Simulation summary

Formula	System	Functional	Remark	Result
Mg3Be/SiO2 interface	-	DFT-r2SCAN	a learned potential made the glass	effective metal work function 3.341 eV; metal work function after separation from the dielectric 3.510 eV
ZnTe(110) (F-43m) covered by Bi4Ge3O12(110) (I-43d)	-	r2SCAN+rVV10	-	work of separation (WoS) 0.44 J m⁻²; closest atomic contact across the interface 1.91 angstrom; interface dipole (ID) -0.69 eV
In(110) (I4/mmm) contact on InGaP2(100) (P-4m2) [zincblende (110)]	-	r2SCAN+rVV10 with HSE06 band edges	this method failed a lab check: a barrier's change between two metals on one substrate	ΦBn 1.00 eV; ΦBp 0.79 eV
F interstitial at the interface between TiC(111) and 4H-SiC(000-1)	3.05×10¹⁴ per cm²	DFT-HSE06	a lone dopant may differ; an idealized interface; the same calculation in r2SCAN failed its lab check on Si and Ge	energy difference between an interstitial deep in the 4H-SiC layer and the main interface site, E_interstitial − E_interface 2.10 eV; E_rel of the interface interstitial vs. the main interface site 0.00 eV; energy of an interstitial in bulk TiC relative to the main interface site 0.73 eV
HfS2(0001) (P-3m1) covered by HoMg(111) (Pm-3m)	-	r2SCAN+rVV10	this method failed a lab check: work of separation	work of separation (WoS) 1.74 J m⁻²
CaSnO3(0001) (R-3) covered by Sr3SiO5(110) (P4/ncc)	-	r2SCAN+rVV10	-	work of separation (WoS) 1.44 J m⁻²; closest atomic contact across the interface 2.14 angstrom; interface dipole (ID) 0.89 eV
Ni2B(101) (I4/mcm) contact on InGaO3(10-10) (P6_3/mmc)	-	r2SCAN+rVV10 with HSE06 band edges	this method failed a lab check: a barrier's change between two metals on one substrate	ΦBn 0.40 eV; ΦBp 2.90 eV
NiAl(110) (Pm-3m) covered by C(110) (Fd-3m)	-	r2SCAN+rVV10	this method missed its lab check	film's out-of-plane static permittivity 5.88